{"formula": "AlCrLa3S7", "sg": "P6_3", "xc": "HSE06", "remark": "doubtful", "calculated largest eigenvalue gap in the neighborhood of the Fermi level [eV]": 1.809}
{"formula": "Zn4P2BrCl", "sg": "I-4", "xc": "AM05", "B0 [GPa]": 46}
{"formula": "delafossite AgInO2", "sg": "R-3m", "case": "Tl substituting for In, 1 in 7", "xc": "MACE-MPA-0+D3(BJ) (machine-learned potential)", "substitution energy E_sub [eV]": 2.4}
{"formula": "Ni2ZrLaGe2(11-20) surface", "sg": "P-3m1", "case": "6.3 Å thin film", "xc": "r2SCAN+rVV10", "vacuum work function [eV]": 4.0}
{"formula": "Ti2MnFe", "sg": "Fm-3m", "case": "neutral Mn-on-Ti antisite, 32-atom cell", "xc": "r²SCAN", "remark": "doubtful", "electronic density of states near the Fermi level (within about 0.4 eV) [states/eV per atom]": 0.828, "spin polarisation near the Fermi level [%]": -45.89, "total spin moment ms of the cell [Bohr magnetons]": 14.03, "maximum local spin moment [Bohr magnetons]": 3.428}
{"formula": "Fe3Tl2S4", "sg": "C2/m", "case": "v_Tl⁰ defect, 36-atom host supercell", "xc": "PBEsol+DMFT", "largest persistent d-electron local moment in the paramagnet [Bohr magnetons]": 2.706, "max. d-shell μ_inst [Bohr magnetons]": 2.919}
{"formula": "ZnPdNbTi(110) surface", "sg": "P4mm", "case": "4.0 Å thin film", "xc": "vdW-DF-cx", "remark": "doubtful: it includes the strain energy of another functional's geometry", "E_surf [J/m²]": 2.2}
{"formula": "NbAlMg4O8", "sg": "F-43m", "case": "v_Nb⁰ defect, 56-atom host supercell", "xc": "WC", "total spin moment ms of the cell [Bohr magnetons]": 5, "maximum local spin moment [Bohr magnetons]": 0.857}